Computed values

compound; space group; functional; absorptive part ε_2 of the interband dielectric function averaged from 800 to 2500 nm
NbSe3; P21/m; r2SCAN+rVV10; 7.0
W8Ru; I4/mmm; r2SCAN; 53
TaWTe4; Pmn2_1; r2SCAN+rVV10; 16
Y2HfPt3Si4; P-4m2; r2SCAN; 27
Mn5Co4Ru; P4/mmm; r2SCAN; 36
Y2HfAu6; C2/m; r2SCAN; 36
GdIr3B2; P6/mmm; r2SCAN; 17
Mg2NbIr3; Cmmm; r2SCAN; 38
La5AlTe4; I4/m; r2SCAN+rVV10; 14
C14 TaV2; -; r2SCAN; 48
NbRh2; Pnma; r2SCAN; 55
Er2MgGe2; P4/mbm; r2SCAN; 17
ordered LaIr2Sb1.5As0.5; P-4m2; r2SCAN; 23
InTaSe2; P-6m2; r2SCAN; 20
Pd5AuH4; C2/m; r2SCAN; 31
Zr2O; P312; r2SCAN; 28
CaCoBN; P4/nmm; r2SCAN; 17
BaSr3In3; R-3m; r2SCAN; 26
Zr2AlC MAX phase; P63/mmc; r2SCAN; 21
Mn3Ru4Al; Pmmm; r2SCAN; 53
Sr2PtGaN; P2_1/m; r2SCAN; 17
Ca2NiCoN2; P4_2/mnm; r2SCAN; 11
HfPtAu; P4/nmm; r2SCAN; 7.1
IrPd3; I4/mmm; r2SCAN; 95
NbVW; Imma; r2SCAN; 33
Rh4Pt4Sb; I4/mmm; r2SCAN; 59
Y6Ir2AuTe3; C2/m; r2SCAN+rVV10; 18
Sc2Rh4Pt2B; I4/mmm; r2SCAN; 30
Hf2FeNi; P4/mmm; r2SCAN; 23
VMo3P2; Immm; r2SCAN; 40
UCo4B; P6/mmm; r2SCAN; 47
Ca2LaSn; P4/mmm; r2SCAN; 19